First-principles data

chalcopyrite ZnGeSb2 (I-42d), temperature: 300 | Boltzmann equation in PET-MAD, on a structure that the potential relaxed and DFT didn't | proportion of lattice thermal conductivity due to interband phonon tunnelling at 300 K (Boltzmann transport, machine-learned interatomic potential): 0.78 % | 4ph share of the total scattering rate of heat-carrying phonons at 300 K (phonon BTE with an ML potential): 11.8 % | κ-weighted median phonon MFP (MLIP, BTE, 300 K): 277.8 nm | MLIP lattice thermal conductivity in the a direction at 300 K from the phonon BTE: 17.94 W m-1 K-1 | b-axis lattice thermal conductivity at 300 K (machine-learned interatomic potential, phonon BTE): 17.94 W m-1 K-1 | c-axis lattice thermal conductivity at 300 K from the Boltzmann transport equation with a machine-learned potential: 17.23 W m-1 K-1